First-principles data

- dried amorphous SiO2, with strained, exposed Si and 1.4 free OH per nm², reaction O-H* + WF6 → O-WF5* + HF (first ligand exchange), 1.45 nm² cell: r2SCAN+rVV10 (remark: this method missed its lab check on barriers; may bind too strongly, as part of the slab is held; one patch of a glass that a learned potential made) Ea (from the adsorbed state) 0.76 eV, overall Ea (max. rise from any state to a later state, incl. desorption) 0.76 eV